When orthorhombic AlGa$_{2}$N$_{3}$ (Cmc2$_{1}$, #36) (-4.5% uniaxial deformation along [001], cell otherwise fixed) is calculated with DFT (PBEsol), the mean distance to the nearest neighbour is 1.880 Å, the shortest distance from N to its first shell of neighbours is 1.859 Å and the longest distance from N to its first shell of neighbours is 1.925 Å.
We ran DFT (r2SCAN) on tetragonal Ag$_{2}$CuAl$_{2}$ (I4/mmm, #139) and found that its density is 7.163 g/cm³, its mean distance to the nearest neighbour is 2.664 Å, its lattice constant a is 3.354 Å, its lattice constant c is 13.74 Å and its mean distance from the Al site to its 13 nearest neighbours is 2.893 Å.